Simulation summary

Sc3Se (Cmcm) | r²SCAN (remark: metallic, and in good metals electrons carry most of the heat) | B/G: 1.53 | longitudinal sound velocity: 5.71 km s⁻¹ | v_t: 3.38 km s⁻¹ | average acoustic velocity: 3.74 km s⁻¹ | Debye characteristic temperature: 402 K | glass limit of κ_lat: 0.90 W m-1 K-1
C3 Sc1 Ta2 (Immm, No. 71) | r²SCAN (remark: metallic, and in good metals electrons carry most of the heat) | B/G: 1.30 | longitudinal sound velocity: 7.29 km s⁻¹ | v_t: 4.49 km s⁻¹ | average acoustic velocity: 4.96 km s⁻¹ | Debye characteristic temperature: 656 K | glass limit of κ_lat: 1.8 W m-1 K-1
Bi1 Gd3 O3 (C2/m, No. 12) | r²SCAN | B/G: 2.23 | longitudinal sound velocity: 4.21 km s⁻¹ | v_t: 2.23 km s⁻¹ | average acoustic velocity: 2.49 km s⁻¹ | Debye characteristic temperature: 275 K | glass limit of κ_lat: 0.66 W m-1 K-1
Ce2 F4 Se1 (R-3m, No. 166) | r²SCAN+U | B/G: 2.27 | longitudinal sound velocity: 5.05 km s⁻¹ | v_t: 2.66 km s⁻¹ | average acoustic velocity: 2.98 km s⁻¹ | Debye characteristic temperature: 349 K | glass limit of κ_lat: 0.89 W m-1 K-1
monoclinic RuP4 | r²SCAN | B/G: 1.37 | longitudinal sound velocity: 8.03 km s⁻¹ | v_t: 4.88 km s⁻¹ | average acoustic velocity: 5.39 km s⁻¹ | Debye characteristic temperature: 644 K | glass limit of κ_lat: 1.6 W m-1 K-1
Au4 Bi1 Mg5 (P4/mmm, No. 123) | r²SCAN (remark: metallic, and in good metals electrons carry most of the heat) | B/G: 5.54 | longitudinal sound velocity: 3.09 km s⁻¹ | v_t: 1.18 km s⁻¹ | average acoustic velocity: 1.34 km s⁻¹ | Debye characteristic temperature: 148 K | glass limit of κ_lat: 0.42 W m-1 K-1
Ge4 Mn6 Sc1 Sn2 (P6/mmm, No. 191) | r²SCAN (remark: metallic, and in good metals electrons carry most of the heat) | B/G: 1.38 | longitudinal sound velocity: 5.29 km s⁻¹ | v_t: 3.21 km s⁻¹ | average acoustic velocity: 3.55 km s⁻¹ | Debye characteristic temperature: 425 K | glass limit of κ_lat: 1.1 W m-1 K-1
Co1 Mn1 O6 Se1 (C2/c, No. 15) | r²SCAN+U | B/G: 2.09 | longitudinal sound velocity: 7.26 km s⁻¹ | v_t: 3.93 km s⁻¹ | average acoustic velocity: 4.38 km s⁻¹ | Debye characteristic temperature: 615 K | glass limit of κ_lat: 1.9 W m-1 K-1
ordered BiSb0.5As0.5 (R3m, No. 160) | r²SCAN+rVV10 (remark: metallic, and in good metals electrons carry most of the heat) | B/G: 2.47 | longitudinal sound velocity: 2.46 km s⁻¹ | v_t: 1.26 km s⁻¹ | average acoustic velocity: 1.41 km s⁻¹ | Debye characteristic temperature: 133 K | glass limit of κ_lat: 0.28 W m-1 K-1
Co1 Sn3 Y3 (C2/m, No. 12) | r²SCAN (remark: metallic, and in good metals electrons carry most of the heat) | B/G: 1.76 | longitudinal sound velocity: 4.45 km s⁻¹ | v_t: 2.53 km s⁻¹ | average acoustic velocity: 2.81 km s⁻¹ | Debye characteristic temperature: 288 K | glass limit of κ_lat: 0.62 W m-1 K-1
Al1 Ca1 H1 Si1 (P3m1, No. 156) | r²SCAN | B/G: 1.37 | longitudinal sound velocity: 7.09 km s⁻¹ | v_t: 4.32 km s⁻¹ | average acoustic velocity: 4.77 km s⁻¹ | Debye characteristic temperature: 547 K | glass limit of κ_lat: 1.3 W m-1 K-1
Ga1 Mg1 Rh4 Zn2 (P4/mmm, No. 123) | r²SCAN (remark: metallic, and in good metals electrons carry most of the heat) | B/G: 2.05 | longitudinal sound velocity: 5.52 km s⁻¹ | v_t: 3.00 km s⁻¹ | average acoustic velocity: 3.35 km s⁻¹ | Debye characteristic temperature: 417 K | glass limit of κ_lat: 1.1 W m-1 K-1